Simulation summary

According to BEEF-vdW, Ta3B4C (space group P63/mmc) (compare: mixture) has a BEEF-vdW formation energy of -0.649 eV/atom, a σ(ΔEf) over the BEEF-vdW ensemble of 0.122 eV/atom, a spread in the energy relative to the mixture of competing phases of 29 meV atom⁻¹ and an ensemble fraction with E < E(competing-phase mixture) of 26 %. At the PBE+U level, LiMn₂F₆ (space group Pc, monoclinic) shows a total magnetic moment per atom of 1.0 μB/atom. According to r²SCAN, YMnAl (space group Amm2, orthorhombic) has a formation enthalpy of -0.4 eV/atom. According to r2SCAN with spin-orbit coupling, RbSnBi (space group P6₃mc, hexagonal) has a ΔE_valley (VBM, r2SCAN) of 0.000 meV. According to r²SCAN, SmIrBi (space group P-62m) (remark: 4f moments left out) has a total magnetic moment per atom of 0.0 μB/atom. At the r2SCAN+rVV10 level, Bi₃Ni₄S₃ (space group P2₁/m, monoclinic) shows an energy above the convex hull of competing phases of 25 meV atom⁻¹ and a DOS at EF of 0.34 per eV per atom. According to r²SCAN, Cs₃CuO₂ (space group P4₂/mnm, tetragonal) has a formation enthalpy of -1.1 eV/atom. According to HSE, NaH₂PO₄ (space group Fdd2, orthorhombic) has a total magnetic moment per atom of 0.0 μB/atom. According to r2SCAN+rVV10, TiSnF₈ (space group Pc, monoclinic) has a formation enthalpy of -3.1 eV/atom. According to r²SCAN, Ta₃C₂N (space group P6₃/mmc, hexagonal) has a total magnetic moment per atom of 0.0 μB/atom. At the DD-r2SCANH with spin-orbit coupling level, Hf₇Ge₃O₂₀ (space group C2, monoclinic) shows a computed bandgap energy of 6.8 eV. According to GGA-PBE, Mg₃SiTe (space group R3c, rhombohedral) has a volume of 25 Å³ per atom.